orthorhombic Ag1 Ca1 [Cmcm], (0 1 0) facet, 22.8 Å thick; PW91 (remark: doubtful); DOS near E_F (about ±0.2 eV): 0.689 states/eV per atom
orthorhombic B2 Co1 Ni1 [Amm2], (0 1 0) facet, 5.8 Å thick; DFT-LDA; DOS near E_F (about ±0.2 eV): 0.688 states/eV per atom
monoclinic ordered Ba0.5Sr0.5C2N2S2 [C2]; DFT (PBEsol); formation energy from the elements: -0.48 eV/atom
orthorhombic B1 C1 Cu1 Ru1 [Amm2], (0 1 0) facet, 7.0 Å thick; DFT (PBEsol); mean nearest-neighbor separation: 1.843 angstrom; film thickness t from the outermost nuclear positions: 5.421 angstrom; minimum interatomic distance: 1.494 angstrom
orthorhombic Pd1 Se5 Ta2 [Cmcm]; r2SCAN+D3(BJ); DOS near E_F (about ±0.4 eV): 0.182 states/eV per atom
tetragonal As1 Ce1 Ga1 Ni2 [I4mm], (1 0 0) facet, 6.1 Å thick; DFT (PBEsol); E_surf: 1.61 J/m2
tetragonal Fe1 Ni1 S2 Tl1 [I-4m2], (1 0 0) facet, 5.5 Å thick; DFT (PBE) (remark: not the ground state); theoretical E_g: 0.00 eV
trigonal ordered Sn0.5Ge0.25Si0.25 [P3m1], (11-20) facet, 4.3 Å film with H-terminated surfaces; DFT (PBEsol); electron affinity (EA): 2.97 eV
trigonal ordered Sn0.75Si1.25GeC [P3m1], neutral Sn-site vacancy (next to 3 C), periodic cell with 48 atoms; DFT (PBEsol); DOS near E_F (about ±0.4 eV): 0.216 states/eV per atom
Ga2Al2N3P [P3m1], (11-20) surface, 8.3 Å film; DFT (PBE); ionization energy: 4.66 eV
tetragonal Ga1 Li1 Te2 [P-4m2]; DFT (PBEsol); lattice parameter along the a axis: 4.240 angstrom; c: 6.470 angstrom
rhombohedral C1 Ge3 [R3m], (11-20) facet, 7.3 Å thick; DFT (PBE); electron affinity (EA): 4.19 eV
tetragonal Ca2 Ge2 Sn1 [P4/mbm], neutral antisite Sn on the Ca sublattice, periodic cell with 30 atoms; r2SCAN meta-GGA; DOS near E_F (about ±0.4 eV): 0.381 states/eV per atom
monoclinic Al1 O4 Ta1 [C2/c], (0 1 0) facet, 15.0 Å thick; RPBE (remark: doubtful: it includes the strain energy of another functional's geometry); E_surf: 1.12 J/m2
triclinic Au1 Sb2 Sn2 [P-1], neutral Au interstitial, periodic cell with 30 atoms; r2SCAN+D3(BJ); DOS near E_F (about ±0.4 eV): 0.390 states/eV per atom
tetragonal Cu1 In1 Na2 P2 [P-4m2], (0 0 1) facet, 21.3 Å thick; DFT (PBE); E_surf: 0.24 J/m2